First-principles data

Cl1 Tl1 (space group Pm-3m) by an optimally tuned hybrid (PBE-based) → short-range HFX fraction α_SR (tuned) 35.8 %, second central moment of the Wannier function used in the tuning procedure 1.95 Å²
O3 Sb1 Tl1 (space group P-31m) by an optimally tuned hybrid (PBE-based) → short-range HFX fraction α_SR (tuned) 55.1 %, second central moment of the Wannier function used in the tuning procedure 2.39 Å²
BaSc2Se4 (space group Pnma) by an optimally tuned hybrid (PBE-based) → short-range HFX fraction α_SR (tuned) 36.8 %, second central moment of the Wannier function used in the tuning procedure 2.75 Å²
rhombohedral CsGeCl3 (space group R3m) by an optimally tuned hybrid (PBE-based) → short-range HFX fraction α_SR (tuned) 42.3 %, second central moment of the Wannier function used in the tuning procedure 1.66 Å²
defect chalcopyrite CdAl2Te4 (space group I-4) by an optimally tuned hybrid (PBE-based) → short-range HFX fraction α_SR (tuned) 34.3 %, second central moment of the Wannier function used in the tuning procedure 3.39 Å²
Ba1 Br1 O1 Tl1 (space group C2/m) by an optimally tuned hybrid (PBE-based) → short-range HFX fraction α_SR (tuned) 21.9 %, second central moment of the Wannier function used in the tuning procedure 3.88 Å²
ordered Rb0.75Na0.25MgH3 (space group Im-3m) by an optimally tuned hybrid (PBE-based) → short-range HFX fraction α_SR (tuned) 42.1 %, second central moment of the Wannier function used in the tuning procedure 1.64 Å²
ordered Mg0.75Zn0.25O (space group Pm-3m) by an optimally tuned hybrid (PBE-based) → short-range HFX fraction α_SR (tuned) 34.5 %, second central moment of the Wannier function used in the tuning procedure 0.90 Å²
Bi2 O6 Sr1 (space group P-31m) by an optimally tuned hybrid (PBE-based) → short-range HFX fraction α_SR (tuned) 20.0 %, second central moment of the Wannier function used in the tuning procedure 3.11 Å²
La2 O6 S1 (space group C2/c) by an optimally tuned hybrid (PBE-based) → short-range HFX fraction α_SR (tuned) 23.9 %, second central moment of the Wannier function used in the tuning procedure 1.68 Å²
Ba3 Cu2 H8 (space group R-3m) by an optimally tuned hybrid (PBE-based) → short-range HFX fraction α_SR (tuned) 23.8 %, second central moment of the Wannier function used in the tuning procedure 3.22 Å²
rhombohedral BiI3 (space group R-3) by an optimally tuned hybrid (PBE-based) → short-range HFX fraction α_SR (tuned) 35.2 %, second central moment of the Wannier function used in the tuning procedure 2.30 Å²
CsLiBr2 (space group P4/nmm) by an optimally tuned hybrid (PBE-based) → short-range HFX fraction α_SR (tuned) 51.9 %, second central moment of the Wannier function used in the tuning procedure 2.36 Å²
Cl2 Li4 Te1 (space group Fddd) by an optimally tuned hybrid (PBE-based) → short-range HFX fraction α_SR (tuned) 47.2 %, second central moment of the Wannier function used in the tuning procedure 5.21 Å²
Ac3 Sb1 Se3 (space group Cc) by an optimally tuned hybrid (PBE-based) → short-range HFX fraction α_SR (tuned) 24.2 %, second central moment of the Wannier function used in the tuning procedure 4.52 Å²
K1 La1 Te2 (space group R-3m) by an optimally tuned hybrid (PBE-based) → short-range HFX fraction α_SR (tuned) 37.4 %, second central moment of the Wannier function used in the tuning procedure 3.31 Å²